First-principles data

compound & space group & method & elastic constant C33 [GPa] & elastic constant C44 [GPa] & Poisson's ratio (Hill average) & longitudinal speed of sound in a polycrystal [km/s] & transverse speed of sound in a polycrystal [km/s] & elastic Debye temperature [K] \\
\hline
Sc$_4$BiSb$_3$Te$_4$ & I4mm & GGA-PBEsol & 109.3 & 17.12 & 0.262 & 3.734 & 2.120 & 236.4 \\
CsKPF6 & P3m1 & GGA-PBEsol & 9.62 & 5.44 & 0.270 & 2.494 & 1.400 & 177.0 \\